Simulation summary

SiTi [Pnma], helium diffusing interstitially, at the highest saddle for diffusion in three dimensions, He next to 1 Ti and 1 Si by r2SCAN → minimum He-Ti distance 1.62 Å, minimum He-Si distance 2.01 Å, distance between the He atom and the closest Ti site of the perfect lattice 1.16 Å, He jump distance 3.40 Å